| compound | space group | case | method | remark | result |
|---|---|---|---|---|---|
| Pb dissolved interstitially in low-k organosilicate glass (SiCOH) with two CH3 groups for every three Si | - | charge +1, mean over cells | PBEsol on r²SCAN geometries | not checked against measurements; the glass is a bond-switching model | barrier to migrate 10 Å from its lowest site 0.82 eV |
| a-GaZnO (Ga:Zn = 1:5) | - | O atom (bonded to 2 Ga and 1 Zn; 3.46 Å from the defect) at interstitial H (charge -1; as H on metal; nearest metals Ga at 1.6 Å, Zn at 2.0 Å, Zn at 2.8 Å, Zn at 2.9 Å and Zn at 3.1 Å) | DFT (r2SCAN) | not checked against measurements; a learned potential made the glass; usually not the lowest form at this charge; includes a lasting rearrangement of the glass; without the cell's charged background, about 0.2 eV higher per unit of positive charge; with the core hole its sign may differ | initial-state O 1s binding-energy shift (relative to its element's mean in the defect-free film) 0.29 eV; initial-state O 1s binding-energy shift (relative to the same atom without the defect) 0.09 eV |
| BHF₂_ads on tungsten (110) | - | - | rev-vdW-DF2 | this method missed its lab check on binding energies | harmonic free energy of adsorption at 10 Pa (200 °C) 0.01 eV; harmonic free energy of adsorption at 10 Pa (300 °C) 0.26 eV; harmonic free energy of adsorption at 10 Pa (400 °C) 0.51 eV |
| Mo(110) with half a monolayer of O adsorbed at three-fold hollows in a (2×1) pattern | - | F atom (bonded to C, and to Mo of the surface; one of 3 alike) of intact adsorbed hexafluorobutadiene, coverage 0.89 per nm² | r²SCAN ΔSCF on r²SCAN+rVV10 geometries | not checked against measurements; a bond of the surface opens | core-level F 1s binding-energy shift (relative to F bonded to C in gaseous C4F6, 1.31 Å from its heavy neighbour, after adding the adsorbate-free surface's work function) -3.79 eV; initial-state part of the F 1s shift (relative to F bonded to C in gaseous C4F6, 1.31 Å from its heavy neighbour, after adding the adsorbate-free surface's work function) -0.61 eV; final-state (screening) part of the F 1s shift (relative to F bonded to C in gaseous C4F6, 1.31 Å from its heavy neighbour, after adding the adsorbate-free surface's work function) -3.18 eV |
| an O vacancy near the interface of HfO2/SiO2 on Si(001) | - | 2.7 Å into the amorphous HfO2 from interface 2, the first interface of SiO2 with HfO2, at a site bonded to 3 Hf | hybrid DFT (HSE06) | one site in one model; a lower structure may be missing; this method missed its lab check; includes rebonding | vertical level above valence band of Si (charge +2 to +1) 2.02 eV; relaxation energy after the vertical transition (charge +2 to +1) 1.33 eV; mass-weighted displacement ΔQ between the charge states (+2/+1) 10.1 amu^½ Å |
| the reaction CH3C(O)2CHC(CH3)O* → CH3C(CH)O* + CH3C(O)O* on Ir(111) | - | - | harmonic transition-state theory on optB88-vdW//rev-vdW-DF2 | the same calculation in rev-vdW-DF2 missed its lab check on barriers | log10 of the forward rate constant in s⁻¹ (200 °C) 11.7; log10 of the forward rate constant in s⁻¹ (300 °C) 12.0; log10 of the forward rate constant in s⁻¹ (400 °C) 12.2; log10 of the backward rate constant in s⁻¹ (300 °C, per site at unit coverages) -0.6 |
| Co(MeCp)2 adsorbed on bare Cu(111) | - | coverage 1.14 per nm², intact | r²SCAN+rVV10 | - | net Bader charge on the adsorbate 0.45 e; work function change on adsorption -2.55 eV; magnitude of the adsorbate's Hirshfeld spin moment 0.33 μB |
| the gas-phase oxidative addition Co(CO)2(NO) + NH3 → CoH(NH2)(CO)2(NO) | - | - | r²SCAN-D4//ωB97X-D3(BJ) | the same calculation in ωB97M-V missed its lab check on transition metals' reaction enthalpies; spin-contaminated; a species has a lower, rearranged form; the path may end in a higher isomer of the product | reaction enthalpy at 298 K 84.8 kJ/mol |
| m-zirconium dioxide | - | N–H complex (N_O–Hᵢ), charge +1, spin 1/2, on the O site with 3 Zr at a mean 2.09 Å, about C1 symmetry, nucleus: Zr with 6 O at 2.05 to 2.23 Å and 1 N at 2.37 Å, 2.37 Å from the atom with the most spin | DD-PBE0 on HSE06 geometries | this charge is never the stable one; the isotropic part is numerically unsure by about 3 MHz; the isotropic part lacks core polarization | isotropic ⁹¹Zr hyperfine coupling a -5.10 MHz |
| clean (100) surface of CaO | - | top Ca atom (originally bonded to 5 O) carrying 1 acac (the surface has 1 H on its O atoms), 1.37 nm² cell | r²SCAN+rVV10 | - | Bader charge of the Ca atom 1.56 e; total Bader charge of the ligands -0.91 e; outward displacement of the Ca atom 0.11 Å; length of the Ca atom's shortest bond to the surface 2.32 Å; number of the Ca atom's remaining bonds to the surface 5 |
| gaseous VCl3(NHMe) | - | name: trichloro(methylamido)vanadium | ωB97X-D3(BJ) | - | V-Cl distance (center to ligand) 2.156 Å; V-N distance 1.770 Å; smallest Cl-V-Cl angle 112 degrees; largest Cl-V-Cl angle 115 degrees; smallest Cl-V-N angle 105 degrees; largest Cl-V-N angle 106 degrees |
| Σ43 (335)[1-10] symmetric tilt grain boundary in bcc Ta | - | - | RPBE | the same calculation in r2SCAN missed its lab check; a lower structure may exist; may depend on the cell's size | grain boundary energy 0.888 J/m² |
| unmodified (1̄11) face of monoclinic-phase HfO₂ | - | ligand transfer O* + MoF6 → O-MoF5* + F*, which hands F to a top Hf atom (originally bonded to 6 O), 1.31 nm² cell | r²SCAN+rVV10 | not checked against measurements; a higher saddle may lie on the way | activation barrier (from the adsorbed state) 0.18 eV; transition-state energy (relative to the separated reactants) -2.65 eV; reverse barrier 0.40 eV |
| the reaction CH3N* → CH3* + N* on Ru(10-11) | - | - | RPBE//rev-vdW-DF2 | - | activation barrier from the adsorbed reactant 1.80 eV |
| ethylenediamine-assisted Si–O hydrolysis step in the aqueous etching of SiO₂ (modeled by the SiF₃-OSiH₃ cluster) | - | 3 further explicit waters, etchant at 1 mol/L, a second alternative to the lowest path found, associative path | r²SCAN-D4/SMD//B3LYP-D4 | this method missed its lab check; rough, as a constrained structure stands in for a saddle | Gibbs energy barrier at 25 °C (largest rise from the reactants or any minimum reached first) 47.6 kJ/mol |
| isolated neutral Nb–Re atom pair | - | lowest electronic state found, head-on collision, by centre-of-mass energy | scalar-relativistic MP2 | not checked against measurements; lacks spin-orbit coupling, which matters here; less sure, as one determinant describes the pair poorly | distance of closest approach (at 100 eV) 1.144 Å |
| [VOCl₂(H₂O)₃] (solvent: water) | - | distorted octahedral, doublet | ωB97M-V/SMD//B3LYP-D4 with no outer waters | - | intrinsic atomic orbital charge on V 1.27 e; mean intrinsic atomic orbital charge per Cl ligand -0.62 e; mean intrinsic atomic orbital charge per water ligand 0.15 e; intrinsic atomic orbital charge on the oxo ligand -0.49 e; intrinsic atomic orbital charge on the most positive H 0.440 e; spin population on V 1.14 |
| c-silicon | - | W interstitial, neutral, 1e20 defects/cm³ | PBEsol (partly with r²SCAN force constants) + T-matrix and Boltzmann transport | the same calculation in r2SCAN missed its lab check; from a small supercell, whose images affect the defect strongly | mean phonon-defect scattering rate from the force-constant change alone (1 THz) 0.031 ns⁻¹; mean phonon-defect scattering rate from the force-constant change alone (1.5 THz) 0.21 ns⁻¹; mean phonon-defect scattering rate from the force-constant change alone (2 THz) 1.2 ns⁻¹; mean phonon-defect scattering rate from the force-constant change alone (3 THz) 110 ns⁻¹; mean phonon-defect scattering rate from the force-constant change alone (4 THz) 140 ns⁻¹; mean phonon-defect scattering rate from the force-constant change alone (6 THz) 170 ns⁻¹ |
| Ge(OH)₃-OSi(OH)₃ + HF + H₃O⁺ reaction (aqueous, Ge-O cleavage, SiGe oxide cluster model) | - | 3 further explicit waters, etchant at 1 mol/L, its parts already together, associative path | ωB97M-V/SMD//B3LYP-D4 | this method missed its lab check | electronic energy of the reactant complex relative to the separated reactants -57.6 kJ/mol; electronic energy of the first transition state relative to the separated reactants (Ge-F forms and H transfer) -45.8 kJ/mol; electronic energy of the first intermediate relative to the separated reactants (adduct) -69.6 kJ/mol; electronic energy of the second transition state relative to the separated reactants (H transfer) -66.2 kJ/mol; electronic energy of the second intermediate relative to the separated reactants (adduct) -72.9 kJ/mol; electronic energy of the third transition state relative to the separated reactants (Ge-O breaks) -61.9 kJ/mol |
| WC | P-6m2 | free-standing 0.6 nm diameter [2-1-10] nanowire, 8 atoms per repeat, as W4C4, 300 K, current along the wire | PBEsol + non-self-consistent spin-orbit coupling on rescaled r²SCAN geometries | not checked against measurements | ballistic conductance 3.51 G₀; ballistic conductance per cross-sectional area 0.957 ×10¹⁵ S/m²; ratio to the bulk's ballistic conductance per area 3.21; ratio to the bulk's conductivity (at the same constant relaxation time) 3.66 |
| gas-phase dissociative electron attachment e⁻ + SiMe2(OSiMe3)2 → SiMe2(OSiMe3) + OSiMe3⁻ | - | parent molecule: octamethyltrisiloxane | PBE0-D3(BJ)//ωB97X-D3(BJ) | not checked against measurements | thermochemical threshold energy at 0 K 3.06 eV |
| a-Ta₂O₅ (4.7 OH/nm²) | - | reaction [C4H9S]* + MoCl5 → Cl* + [C4H9S]MoCl4 at a full inhibitor layer of butanethiol (bound by BuSH + OH* → C4H9S* + H2O; 3.1 per nm²), 1.27 nm² cell, gas at 10 Pa | transition-state theory on HSE06-D3(BJ)//r²SCAN+rVV10 | not checked against measurements; a higher saddle may lie on the way; from a constrained structure, not a true saddle; one patch of a glass that a learned potential made; the products lie above the transition state; the slab has a lower form; with estimated vibrations | Arrhenius activation energy of the reaction from the adsorbed state (400 °C) 0.28 eV; log10 of the rate constant of the reaction from the adsorbed state in s⁻¹ (400 °C) 11.1 |
| perovskite SrZrO₃ with 4 Sr replaced by Ca in a supercell of 8 formula units | - | one quasi-random cell, stress-free, space group Pm, pseudocubic axes a ≤ b ≤ c, single domain at 0 K and fixed strain | r²SCAN+rVV10 with PBEsol's Born charges and ε∞ | this method missed its lab check; the perovskite cell's tilts and polarity may come from its cation order; the cell is polar, so this may be a frozen ferroelectric's response | mean static permittivity 35.5; static permittivity along a 43.3; static permittivity along b 34.1; static permittivity along c 29.2 |
| gas-phase dissociative ionization e⁻ + SeCl(OMe) → SeCl + OCH3⁺ (rearranged) + 2 e⁻ | - | - | B2GP-PLYP-D3(BJ)//ωB97X-D3(BJ) | not checked against measurements | thermochemical threshold energy at 0 K 9.49 eV |
| α-cristobalite SiO2(101) with 4.9 single silanols per nm² | - | band of the torsion of OH bonded to Si (one mode per cell) at the reacting site after the step O-HfCl3* + NH3 → O-HfCl2(NH2)* + HCl (earlier: HfCl4 binds at O-H and loses Cl as HCl), 1.6 nm² cell | rev-vdW-DF2 | such values missed their lab check in r2SCAN+rVV10; the product may have lower forms | harmonic wavenumber 873 cm-1 |
| a-TiO₂ (4.1 OH/nm²) | - | reaction O-H* + HfCl4 → O-HfCl3* + HCl at a full inhibitor layer of bis(dimethylamino)dimethylsilane (bound by SiMe2(NMe2)2 + H* → SiC4H12N* + C2H7N; 2.0 per nm²), less one molecule per cell,, 1.46 nm² cell, gas at 10 Pa | transition-state theory on HSE06-D3(BJ)//r²SCAN+rVV10 | not checked against measurements; from a constrained structure, not a true saddle; one patch of a glass that a learned potential made; with estimated vibrations | Arrhenius activation energy of the reaction from the adsorbed state (250 °C) 0.49 eV; log10 of the rate constant of the reaction from the adsorbed state in s⁻¹ (250 °C) 8.4; log10 of the reaction probability per collision (250 °C) 0.0 |
| alpha-aluminum oxide | R3̄c | Al-site Ru, net spin 2 μB at charge +1 and 1 μB at charge 0 | HISS | - | mass-weighted displacement ΔQ between the charge states (+1/0) 0.95 amu^½ Å; largest displacement of an atom between the charge states (+1/0) 0.10 Å |
| a-InZnO (In:Zn = 1:3) | - | O atom (bonded to 2 In and 2 Zn; 3.12 Å from the defect) at an O vacancy holding one H (charge +1; as H on metal; the missing O was bonded to 1 In and 3 Zn; nearest metals In at 1.9 Å, Zn at 2.0 Å, Zn at 2.0 Å, Zn at 2.3 Å and Zn at 3.4 Å) | DFT (r2SCAN) | not checked against measurements; a learned potential made the glass; includes a lasting rearrangement of the glass; without the cell's charged background, about 0.2 eV higher per unit of positive charge; with the core hole its sign may differ | initial-state O 1s binding-energy shift (relative to its element's mean in the defect-free film) -0.12 eV; initial-state O 1s binding-energy shift (relative to the same atom without the defect) -0.09 eV |
| cyclo[CH2CH2CHCHCH] adsorbed on Al-terminated RuAl(100) | - | - | r²SCAN+rVV10//rev-vdW-DF2 | the same calculation in rev-vdW-DF2 missed its lab check | formation energy (against CH4(g) and H2(g)) 4.91 eV |
| gaseous IrCl(OH) | - | name: chloro(hydroxo)iridium | ωB97M-V//ωB97X-D3(BJ) | - | Ir 5d share of the extra electron's orbital in the relaxed anion 96 %; root-mean-square radius of the extra electron's orbital in the relaxed anion 1.1 Å |
| amorphous InGaZnO4 (cooled at 3 K/ps) | - | O atom (bonded to 2 In, 1 Ga and 1 Zn at 1.85 to 2.31 Å), defect-free, quenched sample 4 | r²SCAN with semicore states | such values missed their lab check; a learned potential made the glass | quadrupole coupling C_Q of ¹⁷O 2.58 MHz |
| wurtzite aluminum nitride | - | N antisite on the Al site, net spin 1 μB at charge +3 and 0 μB at charge +2, in a metastable form at charge +2 | DFT (r2SCAN) | one charge would lose its carrier to a band | mass-weighted displacement ΔQ between the charge states (+3/+2) 4.09 amu^½ Å; largest displacement of an atom between the charge states (+3/+2) 0.62 Å |